{"formula": "δ′-niobium mononitride", "sg": "P6_3/mmc, hexagonal", "case": "(10-10) slab, d_slab = 10.1 Å", "xc": "WC", "WF [eV]": 3.83, "measured": "NbN (phase not stated): work function = 3.92 eV"}
{"formula": "In", "sg": "I4/mmm", "case": "(100) surface, 8.4 Å film", "xc": "DFT-PBEsol", "WF [eV]": 3.94, "measured": "In (I4/mmm): work function = 4.1 eV"}
{"formula": "NbSeTe", "sg": "P6_3mc, hexagonal", "case": "isolated sheet, 1 monolayer", "xc": "rev-vdW-DF2", "remark": "doubtful", "WF [eV]": 5.23}
{"formula": "Cu3Au-type Ag3Au", "case": "(111) slab, d_slab = 9.4 Å", "xc": "DFT-PBEsol", "WF [eV]": 4.74}